1. reaction TaS(g) → Ta(g) + S(g): ωB97M-V//ωB97X-D3(BJ) (remark: not checked against measurements; includes a large, rough spin-orbit shift; a ground state's spin is unsure; an atom's spin-orbit lowering may be too small) bond strength (BDE, 0 K) 5.23 eV
2. Al/Sc-terminated Al3Sc(111) with adsorbed CH3NC(CH3)NCH2: detailed balance with unit sticking on optB88-vdW//rev-vdW-DF2 (remark: the same calculation in rev-vdW-DF2 missed its lab check on binding energies) log10 of the rate constant for desorption in s⁻¹ at 200 °C -13.8, log10 of the rate constant for desorption in s⁻¹ at 300 °C -8.1, log10 of the rate constant for desorption in s⁻¹ at 400 °C -4.2
3. inward migration of atomic oxygen at the (111) surface of rhodium, 1.8 oxygen atoms nm⁻², surface to subsurface (depth ≤ 2.15 Å), most stable site in each region: RPBE + harmonic transition-state theory on rescaled rev-vdW-DF2 geometries and vibrations common logarithm of the first-order rate constant (s⁻¹) at 200 °C -23.1, common logarithm of the first-order rate constant (s⁻¹) at 300 °C -16.8, common logarithm of the first-order rate constant (s⁻¹) at 400 °C -12.4
4. alpha-Al2O3 (R-3c), Ga on Al's site, in its lowest form at each charge: DD-r²SCAN (remark: not checked against measurements) lowest eigenvalue of the elastic dipole tensor in charge state 0 (positive for lattice expansion) 4.1 eV, middle principal value of the elastic dipole tensor Pij at q = 0 (positive = expands the crystal) 5.1 eV, largest principal value of the elastic dipole tensor in charge state 0 (positive for lattice expansion) 5.1 eV
5. the reaction SiH2CH2CHCH2* → SiHCH2CHCH2* + H* on Co/Si-terminated CoSi(100): harmonic transition-state theory on r²SCAN+rVV10//rev-vdW-DF2 (remark: the same calculation in rev-vdW-DF2 missed its lab check on barriers; the slab's lower magnetic state isn't used) log10 k_fwd (s⁻¹) at 200 °C 10.4, log10 k_fwd (s⁻¹) at 300 °C 11.0, log10 k_fwd (s⁻¹) at 400 °C 11.4
6. AlPt (#198), freestanding NW (wire axis ∥ [111], D = 0.42 nm), 8-atom Al4Pt4 repeat unit: RPBE on rescaled r²SCAN geometries (remark: this method missed its lab check on elements' work functions; partly reconstructed from the ideal cut; counted from a Fermi level inside its gap) Φ 4.09 eV
7. bare Ru(0001), C atom (in C14H16Ru; bonded to 3 H and C; one of 2 alike) of reacted Ru(EtCp)2 (split into C14H16Ru (on Ru) and 2 × H (on Ru)), coverage 0.99 per nm²: RPBE ΔSCF on r²SCAN+rVV10 geometries (remark: its lab check passed, but had no case like this; other products may be lower; the hole is probably overscreened in this small cell; a charge-transfer final state, so the main line may lie higher) C 1s BE (vs. EF, one-point calibration to experiment) 285.51 eV
8. Co-doped 2H-WS2 monolayer (free-standing) with Co replacing W and a neighbouring adsorbed H atom: r²SCAN+rVV10+SOC (remark: such values missed their lab check) charge-state transition level (+/0) referenced to the VBM 0.12 eV, charge-state transition level (+/0) under the CBM 1.59 eV, vacuum-aligned ε(+1/0) -5.61 eV, charge-state transition level (0/-) referenced to the VBM 1.16 eV, charge-state transition level (0/-) under the CBM 0.55 eV, vacuum-aligned ε(0/-1) -4.56 eV